[r²SCAN+rVV10] FeIn2Se4 in I-4, Cu replacing Fe (CuFe), 1-in-5 replacement: calculated width of the largest electronic gap close to EF = 0.295 eV, calculated occupied-unoccupied gap = 0.000 eV
[r²SCAN+rVV10] (0 1 0)-oriented CaMgNi2In4 surface in Amm2, t_film = 6.3 Å: calculated bandgap energy = 0.00 eV
[GGA-PBEsol] B6N5P in Pmm2, neutral vacancy on the B sublattice (VB) (site 2 of 4), periodic cell with 48 atoms: mean density of states in a window of roughly ±0.4 eV centred on EF = 0.152 states/eV per atom
[HSE] In3Ga2AsSb4 in Imm2, (100) surface, 8.9 Å film: calculated lowest direct bandgap = 1.084 eV
[SevenNet-0 (machine-learned potential)] Mg5MnS6 in C2/m: compression modulus = 67 GPa
[r²SCAN+rVV10] W3ReS2Se6 in Pm, neutral vacancy on the Se sublattice (VSe) (site 1 of 6), periodic cell with 24 atoms: mean outward displacement of first-shell atoms from the defect site = -0.061 Å, largest displacement of a host atom = 0.170 Å
[LDA] YRu4P2 in P4_2/mnm, Os replacing Ru (OsRu), 1-in-16 replacement (remark: doubtful: it includes the strain energy of another functional's geometry): substitutional energy = 0.37 eV
[MS0] Ga8Se3S5 in P1, As replacing Se (AsSe) (site 1 of 3), 1-in-6 replacement (remark: doubtful: it includes the strain energy of another functional's geometry): substitutional energy = 1.94 eV
[r²SCAN] Mg2PtPd3 in Cmmm, neutral B interstitial, 36-atom cell: largest displacement of a host atom = 0.338 Å
[MACE-MPA-0 (machine-learned potential)] YAlO3 in Imma: heat of formation = -3.43 eV atom⁻¹ [observed: YAlO3 (perovskite, Pnma): formation enthalpy = -1813.4 kJ/mol, or -3.7589 eV/atom (298 K)]
[HSE] Pb2MgF6 in Fmmm: theoretical density = 7.437 g cm⁻³, mean distance to the closest neighbouring atom = 2.197 Å, average bond length from Pb to its 12 closest atoms = 2.824 Å
[r²SCAN] RaCd2P2 in I4/mmm: atomic volume = 25.8 Å³/atom